Relaxed structures from a DFT study of F on C's site at the threading edge (a-type) dislocation in SiC (P63mc)

They can include metastable forms and reference structures, such as a clean host or a free molecule. Learned potentials proposed many of the starting structures, and made any amorphous part.

The defect in the perfect supercell (C239FSi240, charge -1), relaxed in r2SCAN:
480
Lattice="15.3883 -15.992 0 15.3883 15.992 0 0 0 10.0766" pbc="T T T"
Si 15.439 -10.644 0.02
Si 18.416 -10.644 0.02
Si 7.701 -8.005 0
Si 6.159 -5.347 0.003
Si 9.232 -5.333 0
Si 24.622 -5.333 0
Si 4.616 -2.695 0.004
Si 7.683 -2.668 0.003
Si 10.762 -2.662 0
Si 23.093 -2.662 0
Si 26.171 -2.668 0.003
Si 6.085 -0.009 0.004
Si 9.202 -0.001 0.001
Si 12.296 0.001 0
Si 15.384 0 -0.001
Si 18.47 0 -0.001
Si 21.558 0.001 0
Si 24.652 -0.001 0.001
Si 27.77 -0.008 0.004
Si 7.669 2.664 -0.001
Si 10.757 2.662 0
Si 13.842 2.661 0
Si 16.927 2.661 0
Si 20.012 2.661 0
Si 23.098 2.662 0
Si 26.185 2.664 -0.001
Si 12.302 5.322 0
Si 15.385 5.32 0.001
Si 18.469 5.32 0.001
Si 21.552 5.322 0
Si 10.765 7.986 0
Si 13.844 7.98 0.002
Si 16.927 7.979 0.002
Si 20.01 7.98 0.002
Si 12.307 10.645 0.003
Si 15.384 10.632 0.004
Si 18.471 10.632 0.004
Si 13.85 13.298 0.004
Si 16.927 13.263 0
Si 0.156 -0.128 0.106
Si 2.921 -0.128 0.107
Si 16.927 -12.649 0.222
C 16.927 -13.389 1.926
C 13.865 -13.328 1.879
C 12.309 -10.662 1.883
C 15.341 -10.613 1.902
C 18.513 -10.613 1.902
C 10.774 -7.995 1.887
C 13.843 -7.973 1.883
C 16.927 -7.979 1.882
C 20.011 -7.973 1.883
C 6.158 -5.344 1.892
C 9.231 -5.332 1.889
C 12.305 -5.319 1.887
C 15.386 -5.316 1.885
C 18.468 -5.316 1.885
C 21.549 -5.319 1.887
C 24.623 -5.332 1.889
C 4.617 -2.688 1.894
C 7.688 -2.67 1.892
C 10.764 -2.661 1.889
C 13.845 -2.658 1.888
C 16.927 -2.656 1.887
C 20.01 -2.658 1.888
C 23.09 -2.661 1.889
C 26.166 -2.67 1.892
C 6.141 -0.008 1.891
C 9.22 -0.001 1.889
C 12.302 0.002 1.889
C 15.385 0.003 1.888
C 18.469 0.003 1.888
C 21.552 0.002 1.889
C 24.634 -0.001 1.889
C 27.713 -0.008 1.891
C 4.601 2.664 1.879
C 7.683 2.662 1.888
C 10.763 2.662 1.889
C 13.845 2.662 1.889
C 16.927 2.662 1.889
C 20.01 2.662 1.889
C 23.092 2.662 1.889
C 26.171 2.662 1.888
C 6.157 5.33 1.883
C 9.229 5.327 1.888
C 12.306 5.324 1.889
C 15.386 5.323 1.89
C 18.468 5.323 1.89
C 21.548 5.324 1.889
C 24.625 5.327 1.888
C 7.692 7.997 1.887
C 10.768 7.989 1.889
C 13.846 7.984 1.891
C 16.927 7.982 1.891
C 20.008 7.984 1.891
C 23.086 7.989 1.889
C 12.308 10.648 1.892
C 15.387 10.642 1.893
C 18.468 10.642 1.893
C 13.849 13.304 1.894
C 16.927 13.301 1.894
C 3.087 -0.046 1.959
C 15.38 15.945 1.959
Si 16.927 -11.512 2.386
Si 15.392 -14.238 2.514
Si 13.854 -11.539 2.517
Si 9.24 -8.889 2.518
Si 12.32 -8.884 2.514
Si 15.377 -8.863 2.519
Si 18.477 -8.863 2.519
Si 21.535 -8.884 2.514
Si 7.698 -6.227 2.521
Si 10.773 -6.219 2.518
Si 13.847 -6.207 2.514
Si 16.927 -6.207 2.513
Si 20.008 -6.207 2.514
Si 23.081 -6.219 2.518
Si 6.155 -3.568 2.524
Si 9.229 -3.555 2.521
Si 24.625 -3.555 2.521
Si 12.305 -3.547 2.519
Si 15.387 -3.546 2.517
Si 18.468 -3.546 2.517
Si 21.549 -3.548 2.519
Si 4.625 -0.913 2.536
Si 7.682 -0.89 2.521
Si 10.761 -0.886 2.52
Si 13.844 -0.884 2.519
Si 16.927 -0.884 2.518
Si 20.011 -0.884 2.519
Si 23.093 -0.886 2.52
Si 26.172 -0.889 2.52
Si 29.229 -0.913 2.536
Si 3.074 1.754 2.514
Si 6.139 1.775 2.514
Si 9.219 1.776 2.519
Si 12.302 1.777 2.52
Si 15.385 1.777 2.52
Si 18.469 1.777 2.52
Si 21.552 1.777 2.52
Si 24.635 1.776 2.519
Si 27.716 1.775 2.513
Si 7.685 4.441 2.515
Si 10.763 4.439 2.519
Si 13.845 4.438 2.52
Si 16.927 4.437 2.52
Si 20.01 4.438 2.52
Si 23.091 4.439 2.519
Si 26.169 4.441 2.515
Si 4.612 4.454 2.517
Si 9.225 7.103 2.518
Si 12.305 7.099 2.521
Si 15.386 7.098 2.521
Si 18.468 7.098 2.521
Si 21.549 7.099 2.521
Si 10.768 9.765 2.521
Si 13.846 9.759 2.523
Si 16.927 9.758 2.523
Si 20.008 9.759 2.523
Si 12.311 12.424 2.524
Si 15.387 12.419 2.525
Si 18.467 12.419 2.525
Si 1.539 -0.918 2.561
C 16.927 -11.501 4.336
C 15.387 -14.22 4.399
C 13.853 -11.551 4.411
C 9.238 -8.887 4.414
C 12.315 -8.882 4.411
C 15.388 -8.856 4.41
C 18.466 -8.856 4.41
C 21.539 -8.882 4.411
C 7.696 -6.226 4.416
C 10.772 -6.218 4.414
C 13.847 -6.205 4.41
C 16.927 -6.197 4.406
C 20.007 -6.205 4.41
C 23.082 -6.218 4.414
C 6.155 -3.565 4.419
C 9.229 -3.555 4.416
C 24.625 -3.555 4.416
C 12.306 -3.546 4.414
C 15.386 -3.541 4.412
C 18.468 -3.541 4.412
C 21.548 -3.546 4.414
C 1.539 -0.915 4.436
C 4.626 -0.909 4.426
C 7.686 -0.891 4.419
C 10.764 -0.885 4.415
C 13.844 -0.882 4.414
C 16.927 -0.881 4.413
C 20.01 -0.882 4.414
C 23.091 -0.886 4.415
C 26.168 -0.891 4.418
C 29.228 -0.909 4.426
C 3.079 1.772 4.399
C 6.149 1.771 4.409
C 9.225 1.776 4.414
C 12.304 1.778 4.415
C 15.386 1.779 4.414
C 18.468 1.779 4.414
C 21.55 1.778 4.414
C 24.629 1.776 4.414
C 27.705 1.771 4.409
C 4.613 4.441 4.411
C 7.687 4.441 4.412
C 10.766 4.44 4.414
C 13.846 4.439 4.415
C 16.927 4.439 4.415
C 20.008 4.439 4.415
C 23.089 4.44 4.414
C 26.167 4.441 4.412
C 9.228 7.105 4.414
C 12.306 7.101 4.415
C 15.387 7.1 4.416
C 18.468 7.1 4.416
C 21.548 7.101 4.415
C 10.77 9.766 4.416
C 13.847 9.762 4.417
C 16.927 9.761 4.418
C 20.007 9.762 4.417
C 12.311 12.427 4.419
C 15.387 12.423 4.42
C 18.467 12.423 4.42
Si 16.927 -13.262 4.934
Si 13.855 -13.328 5.03
Si 12.322 -10.661 5.037
Si 15.401 -10.644 5.008
Si 18.453 -10.644 5.008
Si 7.7 -8.002 5.039
Si 10.778 -7.997 5.036
Si 13.852 -7.985 5.036
Si 16.927 -7.974 5.03
Si 20.002 -7.985 5.036
Si 23.076 -7.997 5.036
Si 6.157 -5.34 5.041
Si 9.234 -5.333 5.039
Si 12.31 -5.325 5.037
Si 15.387 -5.319 5.034
Si 18.467 -5.319 5.034
Si 21.544 -5.325 5.037
Si 24.62 -5.333 5.039
Si 4.617 -2.679 5.047
Si 7.689 -2.668 5.041
Si 10.766 -2.663 5.039
Si 13.846 -2.659 5.037
Si 16.927 -2.658 5.036
Si 20.009 -2.659 5.037
Si 23.088 -2.663 5.039
Si 26.165 -2.668 5.041
Si 3.085 -0.01 5.011
Si 6.148 -0.001 5.048
Si 9.222 0.001 5.04
Si 12.303 0.002 5.038
Si 15.386 0.003 5.038
Si 18.469 0.003 5.038
Si 21.551 0.002 5.038
Si 24.632 0.001 5.04
Si 27.706 -0.001 5.048
Si 4.61 2.664 5.03
Si 7.683 2.664 5.036
Si 10.763 2.664 5.038
Si 13.844 2.663 5.038
Si 16.927 2.663 5.038
Si 20.01 2.664 5.038
Si 23.092 2.664 5.038
Si 26.172 2.664 5.036
Si 6.144 5.331 5.037
Si 9.223 5.327 5.037
Si 12.304 5.325 5.039
Si 15.386 5.324 5.039
Si 18.468 5.324 5.039
Si 21.55 5.325 5.039
Si 24.631 5.327 5.037
Si 10.766 7.99 5.039
Si 13.846 7.986 5.04
Si 16.927 7.986 5.04
Si 20.009 7.986 5.04
Si 15.387 10.648 5.042
Si 18.468 10.648 5.042
Si 12.308 10.652 5.041
Si 13.849 13.313 5.047
Si 16.927 13.306 5.049
Si 15.381 15.982 5.011
C 16.927 -13.248 6.789
C 13.857 -13.332 6.915
C 12.318 -10.66 6.925
C 15.39 -10.636 6.901
C 18.464 -10.636 6.901
C 7.697 -8.002 6.927
C 10.774 -7.996 6.925
C 13.848 -7.981 6.923
C 16.927 -7.969 6.911
C 20.006 -7.982 6.923
C 6.154 -5.339 6.929
C 9.23 -5.332 6.928
C 12.307 -5.323 6.925
C 15.386 -5.316 6.923
C 18.468 -5.316 6.923
C 21.547 -5.323 6.925
C 24.624 -5.332 6.928
C 4.608 -2.674 6.934
C 7.685 -2.668 6.93
C 10.764 -2.662 6.928
C 13.844 -2.658 6.926
C 16.927 -2.656 6.925
C 20.01 -2.658 6.926
C 23.091 -2.662 6.928
C 26.169 -2.668 6.93
C 0.014 -0.006 6.905
C 3.064 -0.006 6.905
C 6.132 0 6.94
C 9.217 0.001 6.931
C 12.301 0.002 6.928
C 15.385 0.003 6.927
C 18.469 0.003 6.927
C 21.553 0.002 6.928
C 24.637 0.001 6.93
C 27.722 0 6.94
C 4.609 2.66 6.915
C 7.682 2.663 6.925
C 10.762 2.663 6.927
C 13.844 2.663 6.927
C 16.927 2.663 6.927
C 20.01 2.663 6.927
C 23.092 2.663 6.927
C 26.172 2.663 6.925
C 6.147 5.332 6.925
C 9.226 5.328 6.926
C 12.305 5.325 6.927
C 15.386 5.323 6.928
C 18.468 5.323 6.928
C 21.549 5.325 6.927
C 24.629 5.328 6.926
C 7.692 7.997 6.925
C 10.769 7.99 6.927
C 13.847 7.985 6.928
C 16.927 7.984 6.929
C 20.008 7.985 6.928
C 15.387 10.646 6.93
C 18.467 10.645 6.93
C 12.312 10.653 6.929
C 13.858 13.318 6.934
C 16.927 13.304 6.932
Si 1.538 0.971 7.261
Si 15.39 -12.412 7.519
Si 18.464 -12.412 7.519
Si 16.927 -9.746 7.541
Si 12.327 -12.439 7.557
Si 10.782 -9.775 7.558
Si 13.858 -9.761 7.561
Si 19.996 -9.761 7.561
Si 9.236 -7.111 7.558
Si 12.312 -7.102 7.557
Si 15.388 -7.095 7.554
Si 18.466 -7.095 7.554
Si 21.542 -7.102 7.557
Si 4.615 -4.454 7.564
Si 7.691 -4.446 7.56
Si 10.768 -4.44 7.558
Si 13.847 -4.435 7.556
Si 16.927 -4.434 7.556
Si 20.008 -4.435 7.556
Si 23.086 -4.44 7.558
Si 26.163 -4.446 7.56
Si 3.064 -1.789 7.564
Si 6.143 -1.78 7.564
Si 9.222 -1.776 7.56
Si 12.303 -1.774 7.558
Si 15.386 -1.774 7.557
Si 18.469 -1.774 7.557
Si 21.551 -1.774 7.558
Si 24.632 -1.776 7.56
Si 27.711 -1.78 7.564
Si 4.58 0.891 7.573
Si 7.671 0.889 7.564
Si 10.757 0.888 7.559
Si 13.842 0.887 7.558
Si 16.927 0.887 7.558
Si 20.012 0.887 7.558
Si 23.097 0.888 7.559
Si 26.183 0.889 7.564
Si 29.274 0.891 7.573
Si 12.302 3.549 7.558
Si 15.385 3.548 7.558
Si 18.469 3.548 7.558
Si 21.552 3.549 7.558
Si 6.139 3.553 7.557
Si 9.22 3.55 7.558
Si 24.635 3.551 7.558
Si 7.683 6.217 7.558
Si 10.764 6.213 7.558
Si 13.845 6.209 7.559
Si 16.927 6.208 7.559
Si 20.01 6.209 7.559
Si 23.091 6.213 7.558
Si 9.229 8.881 7.558
Si 12.307 8.875 7.56
Si 15.386 8.87 7.561
Si 18.468 8.869 7.561
Si 21.547 8.875 7.56
Si 13.851 11.538 7.564
Si 16.927 11.527 7.564
Si 15.402 14.203 7.564
F 1.538 1.362 8.836
C 15.341 -12.398 9.39
C 18.513 -12.399 9.391
C 13.855 -9.75 9.449
C 16.927 -9.707 9.417
C 19.999 -9.75 9.449
C 15.383 -7.084 9.448
C 18.471 -7.084 9.448
C 16.927 -4.431 9.45
C 12.332 -12.452 9.45
C 10.78 -9.777 9.451
C 9.234 -7.111 9.453
C 12.305 -7.094 9.45
C 21.549 -7.094 9.45
C 4.619 -4.471 9.457
C 7.69 -4.447 9.455
C 10.765 -4.437 9.452
C 13.843 -4.431 9.45
C 20.011 -4.431 9.45
C 23.089 -4.437 9.452
C 26.164 -4.447 9.455
C 3.072 -1.852 9.452
C 6.139 -1.788 9.457
C 9.22 -1.777 9.454
C 12.301 -1.773 9.453
C 15.385 -1.773 9.451
C 18.469 -1.773 9.451
C 21.553 -1.773 9.453
C 24.635 -1.777 9.454
C 27.715 -1.788 9.457
C 4.485 0.853 9.473
C 7.648 0.882 9.457
C 10.75 0.886 9.454
C 13.84 0.886 9.453
C 16.927 0.886 9.453
C 20.014 0.886 9.453
C 23.104 0.886 9.454
C 26.206 0.882 9.457
C 29.369 0.853 9.473
C 6.134 3.541 9.45
C 9.219 3.547 9.452
C 12.302 3.546 9.453
C 15.385 3.546 9.453
C 18.469 3.546 9.453
C 21.552 3.546 9.453
C 24.636 3.547 9.452
C 7.686 6.215 9.451
C 10.765 6.21 9.453
C 13.845 6.205 9.454
C 16.927 6.204 9.454
C 20.009 6.205 9.454
C 23.09 6.21 9.453
C 9.232 8.881 9.453
C 12.307 8.869 9.454
C 15.385 8.86 9.455
C 18.469 8.86 9.455
C 21.548 8.869 9.454
C 13.847 11.521 9.458
C 16.927 11.498 9.457
C 15.393 14.14 9.452
Si 13.894 -13.339 10.064
Si 12.337 -10.661 10.07
Si 10.778 -7.998 10.074
Si 13.849 -7.986 10.07
Si 16.927 -7.969 10.065
Si 20.005 -7.986 10.07
Si 23.076 -7.998 10.074
Si 12.306 -5.324 10.075
Si 15.384 -5.319 10.073
Si 18.47 -5.319 10.073
Si 21.548 -5.324 10.075
Si 13.843 -2.66 10.075
Si 16.927 -2.66 10.075
Si 20.011 -2.66 10.075
Si 4.572 2.653 10.064
Si 6.129 5.331 10.07
Si 9.219 5.325 10.075
Si 24.635 5.325 10.075

The defect in the perfect supercell (C239FSi240, charge +1), relaxed in r2SCAN:
480
Lattice="15.3883 -15.992 0 15.3883 15.992 0 0 0 10.0766" pbc="T T T"
Si 13.847 -13.318 0.017
Si 16.913 -13.339 0
Si 12.303 -10.658 0.008
Si 15.382 -10.661 0.004
Si 18.459 -10.667 0.001
Si 7.693 -7.996 -0.001
Si 10.77 -7.995 0.002
Si 13.847 -7.996 0.003
Si 16.923 -7.997 0.001
Si 19.999 -7.999 0
Si 23.079 -7.994 -0.001
Si 12.312 -5.33 0
Si 15.387 -5.331 0.001
Si 18.463 -5.331 0.001
Si 21.539 -5.331 0.001
Si 24.617 -5.327 0.001
Si 13.851 -2.664 -0.001
Si 16.925 -2.665 0.001
Si 20 -2.665 0.002
Si 23.077 -2.664 0.003
Si 26.154 -2.66 0.004
Si 15.387 0.002 -0.001
Si 18.461 0.001 0.001
Si 21.536 0.002 0.003
Si 24.611 0.003 0.009
Si 27.688 -0.003 0.017
Si 16.922 2.668 -0.001
Si 19.997 2.667 0.001
Si 23.071 2.668 0.004
Si 26.145 2.672 0.011
Si 21.538 5.331 0
Si 24.613 5.334 0.004
Si 10.77 8.004 -0.001
Si 12.31 10.672 0.001
Si 13.852 13.346 0
F 0.602 -0.346 1.371
C 16.857 -13.418 1.895
C 13.787 -13.294 1.899
C 15.375 -10.672 1.892
C 18.445 -10.689 1.889
C 12.292 -10.648 1.896
C 7.691 -7.995 1.887
C 10.766 -7.991 1.89
C 13.846 -7.998 1.891
C 16.922 -8.003 1.89
C 19.996 -8.006 1.889
C 23.079 -7.994 1.888
C 6.162 -5.336 1.883
C 9.236 -5.33 1.886
C 12.312 -5.331 1.889
C 15.388 -5.333 1.889
C 18.463 -5.334 1.889
C 21.54 -5.333 1.89
C 24.621 -5.323 1.889
C 4.639 -2.676 1.877
C 7.706 -2.666 1.882
C 10.778 -2.664 1.886
C 13.851 -2.665 1.888
C 16.926 -2.666 1.889
C 20.001 -2.666 1.89
C 23.078 -2.663 1.892
C 26.16 -2.649 1.892
C 3.149 -0.014 1.868
C 6.186 0.001 1.876
C 9.245 0.003 1.883
C 12.314 0.003 1.886
C 15.387 0.002 1.888
C 18.46 0.001 1.889
C 21.531 0.002 1.892
C 24.597 0.007 1.896
C 27.638 0.036 1.899
C 4.603 2.655 1.883
C 7.693 2.668 1.884
C 10.771 2.67 1.886
C 13.847 2.67 1.887
C 16.921 2.669 1.888
C 19.995 2.668 1.889
C 23.065 2.67 1.892
C 26.123 2.685 1.898
C 6.148 5.327 1.887
C 9.231 5.337 1.887
C 12.309 5.339 1.887
C 15.384 5.336 1.887
C 18.46 5.334 1.887
C 21.537 5.331 1.889
C 24.608 5.339 1.892
C 10.774 8.011 1.888
C 13.848 8.008 1.886
C 16.924 8.001 1.884
C 20.006 7.989 1.884
C 18.48 10.638 1.876
C 12.322 10.695 1.888
C 15.39 10.682 1.883
C 16.975 13.274 1.868
C 13.893 13.434 1.895
Si 16.897 -11.585 2.519
Si 13.823 -11.528 2.531
Si 9.227 -8.879 2.522
Si 12.302 -8.874 2.524
Si 15.384 -8.887 2.523
Si 18.455 -8.897 2.52
Si 21.54 -8.886 2.519
Si 7.7 -6.222 2.517
Si 10.773 -6.216 2.52
Si 13.85 -6.219 2.521
Si 16.925 -6.222 2.521
Si 20 -6.224 2.521
Si 23.08 -6.217 2.52
Si 6.177 -3.564 2.512
Si 9.243 -3.555 2.516
Si 12.315 -3.554 2.519
Si 15.389 -3.554 2.52
Si 18.463 -3.556 2.521
Si 21.538 -3.555 2.522
Si 24.618 -3.549 2.523
Si 1.778 -1.025 2.522
Si 4.682 -0.901 2.509
Si 7.718 -0.89 2.513
Si 10.781 -0.887 2.517
Si 13.851 -0.887 2.519
Si 16.924 -0.888 2.52
Si 19.995 -0.888 2.522
Si 23.064 -0.886 2.525
Si 26.125 -0.878 2.531
Si 3.066 1.763 2.518
Si 6.158 1.778 2.514
Si 9.236 1.78 2.516
Si 12.311 1.78 2.518
Si 15.385 1.779 2.519
Si 18.458 1.778 2.52
Si 21.529 1.779 2.523
Si 24.595 1.784 2.528
Si 27.643 1.808 2.531
Si 4.609 4.436 2.516
Si 7.693 4.446 2.517
Si 10.771 4.448 2.518
Si 13.846 4.446 2.518
Si 16.922 4.445 2.518
Si 19.997 4.444 2.52
Si 23.071 4.446 2.523
Si 26.14 4.458 2.527
Si 9.233 7.115 2.519
Si 12.309 7.116 2.518
Si 15.384 7.112 2.517
Si 18.463 7.108 2.517
Si 21.543 7.104 2.518
Si 10.775 9.79 2.52
Si 13.85 9.785 2.516
Si 16.928 9.775 2.514
Si 20.018 9.758 2.514
Si 18.511 12.392 2.509
Si 12.324 12.483 2.519
Si 15.394 12.458 2.518
Si 15.23 -14.223 2.614
Si 29.165 -0.748 2.614
C 16.918 -11.553 4.409
C 13.836 -11.544 4.425
C 9.23 -8.882 4.416
C 12.306 -8.881 4.419
C 15.384 -8.887 4.417
C 18.462 -8.889 4.415
C 21.541 -8.885 4.413
C 7.697 -6.219 4.411
C 10.772 -6.218 4.414
C 13.849 -6.22 4.415
C 16.925 -6.222 4.415
C 20.002 -6.222 4.415
C 23.081 -6.217 4.415
C 6.164 -3.557 4.406
C 9.238 -3.554 4.41
C 12.313 -3.554 4.413
C 15.388 -3.555 4.415
C 18.463 -3.556 4.415
C 21.54 -3.554 4.416
C 24.619 -3.549 4.417
C 1.529 -0.881 4.358
C 4.628 -0.893 4.399
C 7.702 -0.889 4.407
C 10.775 -0.888 4.411
C 13.849 -0.888 4.413
C 16.924 -0.889 4.415
C 19.998 -0.888 4.416
C 23.073 -0.886 4.42
C 26.146 -0.88 4.426
C 3.07 1.778 4.407
C 6.154 1.777 4.408
C 9.233 1.779 4.41
C 12.309 1.779 4.412
C 15.385 1.779 4.413
C 18.46 1.778 4.415
C 21.535 1.779 4.417
C 24.608 1.781 4.422
C 27.682 1.786 4.428
C 4.613 4.441 4.41
C 7.693 4.444 4.411
C 10.77 4.446 4.412
C 13.846 4.446 4.412
C 16.922 4.445 4.413
C 19.999 4.444 4.414
C 23.075 4.445 4.417
C 26.15 4.448 4.422
C 9.232 7.112 4.413
C 12.309 7.113 4.412
C 15.385 7.113 4.411
C 18.463 7.111 4.411
C 21.542 7.108 4.413
C 10.772 9.781 4.414
C 13.848 9.781 4.41
C 16.927 9.778 4.409
C 20.009 9.771 4.408
C 12.307 12.449 4.41
C 15.384 12.447 4.407
C 18.477 12.434 4.399
C 15.364 -14.192 4.473
C 29.205 -0.878 4.473
Si 16.924 -13.312 5.039
Si 12.297 -10.653 5.047
Si 15.381 -10.659 5.042
Si 18.462 -10.662 5.035
Si 7.692 -7.995 5.038
Si 10.768 -7.993 5.041
Si 13.846 -7.995 5.041
Si 16.924 -7.997 5.04
Si 20.002 -7.997 5.038
Si 23.081 -7.994 5.038
Si 6.161 -5.334 5.033
Si 9.236 -5.33 5.036
Si 12.312 -5.33 5.038
Si 15.388 -5.331 5.039
Si 18.464 -5.332 5.039
Si 21.54 -5.331 5.039
Si 24.618 -5.327 5.039
Si 4.631 -2.671 5.028
Si 7.704 -2.666 5.032
Si 10.777 -2.665 5.036
Si 13.851 -2.665 5.038
Si 16.925 -2.665 5.039
Si 20 -2.665 5.04
Si 23.076 -2.663 5.042
Si 26.152 -2.659 5.042
Si 3.097 0.007 5.013
Si 6.169 0.001 5.03
Si 9.24 0.002 5.034
Si 12.313 0.002 5.036
Si 15.386 0.001 5.038
Si 18.46 0.001 5.039
Si 21.533 0.002 5.042
Si 24.604 0.006 5.047
Si 30.758 0.011 5.03
Si 4.618 2.669 5.032
Si 7.697 2.668 5.034
Si 10.773 2.669 5.035
Si 13.847 2.668 5.037
Si 16.922 2.667 5.038
Si 19.996 2.667 5.04
Si 23.069 2.669 5.043
Si 26.14 2.675 5.049
Si 6.154 5.332 5.036
Si 9.233 5.335 5.036
Si 12.309 5.335 5.036
Si 15.385 5.333 5.036
Si 18.46 5.332 5.037
Si 21.537 5.332 5.039
Si 24.611 5.336 5.043
Si 10.771 8.001 5.037
Si 13.847 8 5.035
Si 16.925 7.996 5.034
Si 20.004 7.993 5.035
Si 12.308 10.667 5.035
Si 15.386 10.661 5.032
Si 18.472 10.653 5.031
Si 13.835 13.323 5.04
Si 16.931 13.309 5.014
Si 13.82 -13.309 5.067
Si 27.667 0.016 5.068
C 16.929 -13.316 6.918
C 12.304 -10.661 6.935
C 15.384 -10.664 6.931
C 18.462 -10.664 6.926
C 7.693 -7.995 6.926
C 10.77 -7.996 6.929
C 13.847 -7.998 6.93
C 16.924 -7.999 6.928
C 20.002 -7.997 6.927
C 23.08 -7.994 6.926
C 6.159 -5.332 6.921
C 9.235 -5.331 6.925
C 12.311 -5.331 6.927
C 15.387 -5.332 6.928
C 18.464 -5.332 6.928
C 21.541 -5.33 6.928
C 24.619 -5.326 6.928
C 4.626 -2.669 6.915
C 7.7 -2.666 6.921
C 10.775 -2.665 6.924
C 13.85 -2.665 6.926
C 16.926 -2.666 6.928
C 20.002 -2.665 6.929
C 23.079 -2.663 6.93
C 26.158 -2.66 6.931
C 0.013 -0.007 6.925
C 3.092 -0.008 6.894
C 6.165 -0.002 6.917
C 9.238 0.001 6.922
C 12.312 0.002 6.925
C 15.387 0.001 6.926
C 18.462 0.001 6.928
C 21.538 0.002 6.931
C 24.615 0.005 6.936
C 4.615 2.666 6.921
C 7.694 2.667 6.922
C 10.771 2.669 6.924
C 13.847 2.669 6.925
C 16.923 2.668 6.926
C 19.998 2.667 6.928
C 23.074 2.668 6.931
C 26.15 2.67 6.938
C 6.152 5.331 6.925
C 9.231 5.335 6.925
C 12.308 5.336 6.925
C 15.384 5.335 6.925
C 18.461 5.333 6.925
C 21.539 5.332 6.927
C 24.615 5.333 6.931
C 10.77 8.002 6.926
C 13.847 8.002 6.925
C 16.925 7.999 6.923
C 20.005 7.995 6.923
C 12.309 10.668 6.926
C 15.387 10.665 6.921
C 18.472 10.657 6.917
C 13.841 13.321 6.918
C 16.941 13.321 6.894
C 13.837 -13.324 6.952
C 27.69 0.009 6.952
Si 4.624 -4.448 7.548
Si 3.092 -1.784 7.532
Si 6.167 -1.779 7.548
Si 1.574 0.903 7.501
Si 4.634 0.89 7.539
Si 29.232 0.891 7.55
Si 16.934 11.537 7.539
Si 15.393 14.178 7.501
Si 12.294 -12.432 7.574
Si 15.385 -12.435 7.563
Si 18.467 -12.435 7.56
Si 10.764 -9.77 7.563
Si 13.844 -9.771 7.562
Si 16.924 -9.773 7.56
Si 20.002 -9.772 7.557
Si 9.232 -7.107 7.558
Si 12.309 -7.107 7.56
Si 15.386 -7.107 7.56
Si 18.463 -7.108 7.559
Si 21.54 -7.107 7.558
Si 7.699 -4.444 7.553
Si 10.774 -4.442 7.557
Si 13.85 -4.442 7.558
Si 16.925 -4.442 7.559
Si 20.001 -4.442 7.559
Si 23.078 -4.44 7.56
Si 26.156 -4.439 7.56
Si 9.24 -1.776 7.553
Si 12.314 -1.775 7.556
Si 15.388 -1.776 7.558
Si 18.463 -1.776 7.559
Si 21.538 -1.775 7.561
Si 24.614 -1.773 7.563
Si 27.693 -1.776 7.563
Si 7.705 0.891 7.551
Si 10.777 0.892 7.555
Si 13.85 0.891 7.557
Si 16.924 0.89 7.558
Si 19.998 0.89 7.56
Si 23.072 0.892 7.564
Si 26.145 0.898 7.574
Si 6.158 3.556 7.554
Si 9.234 3.558 7.555
Si 12.31 3.558 7.556
Si 15.385 3.557 7.557
Si 18.46 3.555 7.558
Si 21.535 3.556 7.56
Si 24.608 3.559 7.564
Si 7.692 6.222 7.556
Si 10.77 6.224 7.556
Si 13.847 6.223 7.556
Si 16.923 6.22 7.555
Si 20.001 6.218 7.556
Si 23.076 6.221 7.559
Si 9.23 8.888 7.558
Si 12.308 8.889 7.557
Si 15.386 8.884 7.554
Si 18.467 8.878 7.552
Si 21.544 8.882 7.555
Si 13.847 11.549 7.56
C 4.623 -4.447 9.443
C 7.698 -4.443 9.448
C 3.092 -1.784 9.431
C 6.166 -1.778 9.443
C 9.239 -1.775 9.448
C 1.588 0.894 9.384
C 4.635 0.887 9.434
C 7.704 0.891 9.445
C 10.776 0.892 9.449
C 6.152 3.553 9.449
C 9.232 3.558 9.45
C 16.923 6.223 9.45
C 15.387 8.891 9.449
C 18.468 8.879 9.445
C 21.543 8.883 9.449
C 16.938 11.537 9.434
C 15.407 14.171 9.385
C 12.305 -12.445 9.466
C 15.383 -12.446 9.458
C 18.455 -12.449 9.459
C 10.766 -9.774 9.457
C 13.844 -9.777 9.457
C 16.921 -9.778 9.455
C 19.997 -9.778 9.453
C 9.232 -7.108 9.452
C 12.309 -7.109 9.454
C 15.386 -7.11 9.454
C 18.462 -7.11 9.454
C 21.538 -7.109 9.453
C 10.774 -4.442 9.451
C 13.85 -4.442 9.453
C 16.925 -4.443 9.453
C 20.002 -4.442 9.454
C 23.079 -4.44 9.455
C 26.159 -4.435 9.455
C 12.313 -1.775 9.451
C 15.388 -1.775 9.452
C 18.464 -1.776 9.454
C 21.54 -1.775 9.456
C 24.619 -1.772 9.458
C 27.701 -1.77 9.459
C 13.85 0.892 9.451
C 16.924 0.891 9.452
C 20 0.891 9.454
C 23.077 0.892 9.457
C 26.161 0.894 9.466
C 29.27 0.869 9.489
C 12.309 3.56 9.45
C 15.385 3.558 9.451
C 18.46 3.557 9.452
C 21.536 3.555 9.454
C 24.612 3.557 9.458
C 7.69 6.221 9.451
C 10.77 6.226 9.451
C 13.847 6.226 9.451
C 20.001 6.218 9.45
C 23.077 6.22 9.453
C 9.23 8.889 9.453
C 12.31 8.896 9.453
C 13.852 11.566 9.459
Si 0.072 -0.041 9.763
Si 3.12 -0.01 10.041
Si 16.957 13.297 10.041
Si 6.164 -5.336 10.071
Si 9.237 -5.331 10.074
Si 4.637 -2.675 10.063
Si 7.706 -2.668 10.07
Si 10.778 -2.665 10.074
Si 6.177 -0.001 10.063
Si 9.243 0.002 10.071
Si 12.314 0.002 10.074
Si 4.617 2.664 10.071
Si 7.697 2.668 10.072
Si 10.773 2.67 10.073
Si 13.848 2.669 10.075
Si 6.152 5.331 10.075
Si 9.232 5.336 10.074
Si 12.308 5.336 10.075
Si 15.384 5.334 10.075
Si 18.461 5.332 10.075
Si 13.847 8.002 10.074
Si 16.925 7.997 10.072
Si 20.006 7.991 10.072
Si 18.478 10.648 10.064
Si 15.389 10.664 10.071
